Q: What does r2SCAN give for ε-iron monosilicide (remark: the magnetic order is undecided)?
A: The total magnetic moment per atom is 0.52 μB/atom.
Measurements on FeSi (phase not stated) find a saturation moment per atom of 0.1 μB (5 K, disordered alloy, per Fe atom, magnetisation measurements).

Q: What does r2SCAN give for Ba2CoNbO6 (I4/mmm, #139)?
A: The total magnetic moment per atom is 0.00 μB/atom.

Q: What does r²SCAN+rVV10 give for CsLaTe2 (R-3m, #166)?
A: The total magnetic moment per atom is 0.00 μB/atom.

Task: estimate the r2SCAN result for Be4N12P6S (P1, #1).
Answer: total magnetic moment per atom 0.00 μB/atom